Within HSE06, a boron atom occupying an indium lattice site (B<sub>In</sub>) in bixbyite In<sub>2</sub>O<sub>3</sub> (C2-symmetric In site, q = +3, 1 unpaired electron(s), off-centre B) is found to have a boron–oxygen separation for the 4th closest O in the combined coordination environment of B and its unrelaxed site of 1.57 Å, a B–O bond-stretching force constant (4th closest O atom among the neighbours of B and of its original site) of 3.5 eV/Å², a boron–oxygen separation for the 5th closest O in the combined coordination environment of B and its unrelaxed site of 2.53 Å, a B–O bond-stretching force constant (5th closest O atom among the neighbours of B and of its original site) of 2.5 eV/Å², a boron–oxygen separation for the 6th closest O in the combined coordination environment of B and its unrelaxed site of 3.02 Å and a B–O bond-stretching force constant (6th closest O atom among the neighbours of B and of its original site) of 0.1 eV/Å².